4H-SiC, C_Si–N_C pair, 4H structure, charge state -1, at the silicon site coordinated by 4 C at 1.88 to 1.89 Å and the carbon site coordinated by 4 Si at 1.88 to 1.90 Å by r2SCAN (remark: such values missed their lab check) => C 1s XPS binding energy shift from the pristine host (initial-state approximation, one atom 1.5 Å away from the defect center) 1.37 eV, initial-state C 1s core-level binding-energy shift relative to the perfect crystal, averaged over 3 atoms 2.1 Å from the defect center 0.13 eV, initial-state C 1s core-level binding-energy shift relative to the perfect crystal, averaged over 2 atoms 3.9 Å from the defect center -0.31 eV, initial-state C 1s core-level binding-energy shift relative to the perfect crystal, averaged over 2 atoms 4.1 Å from the defect center -0.39 eV, initial-state C 1s core-level binding-energy shift relative to the perfect crystal, averaged over 3 atoms 4.3 Å from the defect center -0.56 eV, C 1s XPS binding energy shift from the pristine host (initial-state approximation, one atom 5.2 Å away from the defect center) -0.48 eV